compound; symmetry; case; method; result
Cs2LiBiO3; P213; temperature: 300; r2SCAN; lattice thermal conductivity along c at 300 K by the Boltzmann equation in r2SCAN 0.81 W/(m K)
HfPtSb; F-43m; -; r2SCAN+rVV10; magnetic moment 0.00 μB/atom
LaSiBO5; Pc; -; MPB, on r2SCAN with the gap of HSE06; shortest wavelength at which a waveguide's dispersion is anomalous 562 nm
GdFeNi4; Pmma; (010) surface; r2SCAN; surface energy 2.14 J/m2
Rb6PtGe2O2S6; P21/c; -; rev-vdW-DF2; magnetic moment 0.00 μB/atom
Ca3N2; C2/m; (20-1) surface; r2SCAN; ionization potential 2.15 eV
Sr11GaBi6Sb3; Iba2; -; HSE06; theoretical least direct gap 1.03 eV
MoGe; Pnma; -; r2SCAN; "shear modulus 93 GPa; Young's modulus 238 GPa"
Fe2CrVO6; R3; -; r2SCAN+U; volume 10.1 Å³/atom
LaAlN2; P212121; -; PBEsol; bulk modulus 124 GPa
BaMgAs2; Imm2; -; r2SCAN; volume 27.4 Å³/atom
NaZnAs; P4/nmm; donors: 5, acceptors: 5, bias: 0.3; HSE06 with spin-orbit coupling; "theoretical excess of its least direct gap over that gap 0.00 eV; density-of-states mass of the n side's electrons 0.19 mₑ"
MgAl2S4; Imma; -; r2SCAN; formation energy -1.36 eV/atom
LiPd2H4; Cmcm; -; r2SCAN; bulk modulus 86 GPa
Ba8HfTi7O24; I4mm; -; r2SCAN; "density 6.31 g/cm³; energy above competing phases 6 meV/atom; cohesive energy 6.52 eV/atom"
HgInSbTe; I212121; -; r2SCAN; "density 6.56 g/cm³; energy above competing phases 11 meV/atom; cohesive energy 2.15 eV/atom"
CsNbMoTe4; Pbcm; temperature: 600, bands: hse06, carriers: holes, doping: 19; AMSET without the carriers' screening of phonons (r2SCAN's bands fitted to HSE06's, with spin-orbit coupling); "Seebeck coefficient with 10¹⁹ holes per cm³ at 600 K by AMSET 390 μV/K; peak power factor with holes at 600 K by AMSET 5.8 μW/(cm K²); peak power factor with holes at 600 K by AMSET along the best axis 9.2 μW/(cm K²); ratio of the best axis's peak power factor with holes at 600 K by AMSET to the worst axis's at that doping 76.3; peak figure of merit with holes at 600 K for an assumed lattice 0.31"
monoclinic BaIrO3; C2/m; -; r2SCAN; formation energy -1.81 eV/atom
WMoTe2S2; Pmn21; -; r2SCAN+rVV10; formation energy -0.45 eV/atom
NiCuAl2; P4/mmm; -; PBEsol; "shear modulus 73 GPa; Young's modulus 189 GPa"
SrCuB3As; I4/mmm; -; r2SCAN; magnetic moment 0.00 μB/atom
Lu3As2Se; I4/mmm; -; r2SCAN+rVV10; bulk modulus 92 GPa
Sc2InS4; Fd-3m; -; r2SCAN; "density 3.49 g/cm³; energy above competing phases 59 meV/atom; cohesive energy 4.89 eV/atom; states at Fermi level 0.43 per eV per atom"
GeP2; Pa-3; -; r2SCAN; volume 17.7 Å³/atom